First-principles data

Formula  Symmetry  Case  Theory  Electronic DOS in a window of about ±0.4 eV centered on the Fermi energy [states/eV per atom]
TiCrC2  R-3m  v_Cr^{0} center, supercell of 28 atoms  rSCAN  0.469